First-principles data

Crystal & Space group & Case & Theory & Result & measured \\
\hline
Sc3O4 & Cmmm & - & r²SCAN+rVV10 & cell volume per atom 12.0 A^3/atom & - \\
LaAg & Pm-3m & - & LDA & G 14 GPa; elastic modulus (E) 39 GPa & - \\
M'-LuTaO4 & P2/c & - & r²SCANh & calculated direct band gap 5.91 eV; ρ_calc 9.81 g cm⁻³; energy above the convex hull of competing phases -65 meV atom⁻¹ & LuTaO4 (phase not stated): density 9.75 g/cm³ \\
CrB-type NbB & Cmcm & (111) facet & r2SCAN & work function Φ 4.16 eV & NbB (Cmcm): work function 3.61 eV (298 K) \\
HgCd3Se4 & P-43m & - & r²SCAN+rVV10 & formation energy -0.60 eV/atom & - \\
Sc5Pd2Bi & I4/mcm & (103) facet & r2SCAN & surface energy per unit area 1.19 J/m2 & - \\
LiSn3Te4 & I4/mmm & - & r²SCAN+rVV10 & incompressibility 45 GPa & - \\
ZrTa2C3 & Immm & - & r2SCAN & ρ_calc 11.60 g cm⁻³; energy above the convex hull of competing phases 11 meV atom⁻¹; E_coh per atom 8.22 eV/atom; DOS at E_F 0.27 per eV per atom & - \\